Simulation summary

1. O vacancy near the SiO2/Si(001) interface (model 3), 2.0 Å into the amorphous SiO2 from interface 1, total charge 0, reaction: Si-Si + H2O → Si-OH + H-Si: r2SCAN (remark: one path at one site in one model; only H's modes are counted, with one too many at the saddle; not checked against measurements) zero-point energy correction to the forward activation energy, with hydrogen -0.125 eV, zero-point correction to the forward migration or reaction barrier for ²H -0.089 eV, zero-point vibrational energy correction to the reverse activation barrier, ordinary hydrogen (¹H) -0.027 eV, zero-point shift of the backward barrier, ²H -0.019 eV, zero-point vibrational energy (ZPVE) correction to the energy of reaction, with H -0.099 eV, zero-point energy contribution to ΔE of reaction, with deuterium -0.070 eV